{"compound": "atomic I adsorbed on Ru(0001) precovered with 5.9 C2H5 per nm²", "system": "1.02 nm² cell", "method": "optB88-vdW//rev-vdW-DF2", "remark": "the same calculation in rev-vdW-DF2 missed its lab check on clean surfaces", "adsorption energy (negative if bound) [eV]": -2.89, "change in adsorption energy from the clean surface (positive if weaker) [eV]": 0.72}
{"compound": "Al-precovered Mo(321) (5.4 Al per nm²) with adsorbed Al(CH₃)₃", "system": "1.11 nm² surface supercell", "method": "rev-vdW-DF2", "remark": "this method missed its lab check on clean surfaces; an adsorbed state may be short-lived; it may split as it lands", "adsorption energy (negative if bound) [eV]": -1.62, "change in adsorption energy from the clean surface (positive if weaker) [eV]": 0.84}